Sr3AuSn3 (P-1, #2), neutral antisite Au on the Sn sublattice (next to 2 Sn), 28-atom supercell by HSE06 => density of states within about 0.4 eV of the Fermi level 0.336 states/eV per atom
ordered CaAuP0.5Sb0.5 (P3m1, #156), neutral P-site vacancy, 24-atom supercell by optB88-vdW (remark: doubtful) => density of states within about 0.4 eV of the Fermi level 0.195 states/eV per atom
ZrCo3Ni3Si6 (Cmm2, #35) by LDA => density of states within about 0.4 eV of the Fermi level 0.674 states/eV per atom
Zr5Si3 (Fmmm), Ge substituting for Si (9-fold site), 1 in 12 by LDA => density of states within about 0.4 eV of the Fermi level 0.960 states/eV per atom
Nb2Mo2S7Se (Pm), neutral S vacancy (site 6 of 7), 24-atom cell by r2SCAN+D3(BJ)-ATM => density of states within about 0.4 eV of the Fermi level 0.437 states/eV per atom
Y2CuGa (P4/mmm, #123), Hg dopant on a Ga site, 1 in every 8 substituted by optB88-vdW => density of states within about 0.4 eV of the Fermi level 0.775 states/eV per atom
Sc2Ni6B (Fm-3m), Ga substituting for B, 1 in 4 by r²SCAN (remark: doubtful: the average over energy may be far from the value at the Fermi level itself, and can even change the other way) => density of states within about 0.4 eV of the Fermi level 0.491 states/eV per atom
AgBrCl, neutral Cl-site vacancy in a sheet, 36-atom supercell by r²SCAN => density of states within about 0.4 eV of the Fermi level 0.748 states/eV per atom
ScZrRh2 (Fm-3m, #225), In dopant on a Zr site, 1 in every 8 substituted by HSE06 (remark: doubtful: the average over energy may be far from the value at the Fermi level itself, and can even change the other way) => density of states within about 0.4 eV of the Fermi level 0.542 states/eV per atom
Ca2MgCu2 (P-3m1, #164), neutral interstitial H, 30-atom supercell by r²SCAN => density of states within about 0.4 eV of the Fermi level 0.602 states/eV per atom
Ti5Ge2Si (Fmmm, #69), neutral antisite Ti on the Ge sublattice, 32-atom supercell by HSE06 => density of states within about 0.4 eV of the Fermi level 0.689 states/eV per atom
MoNi5 (Cmmm, #65), Fe dopant on a Ni site (site 3 of 3), 1 in every 30 substituted by r²SCAN => density of states within about 0.4 eV of the Fermi level 0.982 states/eV per atom, spin polarisation near the Fermi level -10.59 %, net spin moment of the cell 4.55 μB, largest spin moment on one atom 2.992 μB
V12Al3Ge (Pmmm, #47) by HSE12s (remark: doubtful: the cell isn't fully relaxed) => density of states within about 0.4 eV of the Fermi level 0.808 states/eV per atom
Nb4MoNi (P4/mmm, #123) by PBEsol => density of states within about 0.4 eV of the Fermi level 0.994 states/eV per atom, shear modulus (Hill average) 54.48 GPa, Young's modulus (Hill average) 150.1 GPa, elastic constant C11 293.9 GPa, elastic constant C12 189.7 GPa, elastic constant C13 151.2 GPa
purple plague (AuAl2) (Fm-3m, #225) by r²SCAN => density of states within about 0.4 eV of the Fermi level 0.288 states/eV per atom
TlFeS2 (C2/m, #12), neutral Tl self-interstitial, 32-atom supercell by PBEsol (remark: doubtful: the cells may be in different spin or electronic states, so their differences needn't come from the stated change) => density of states within about 0.4 eV of the Fermi level 0.572 states/eV per atom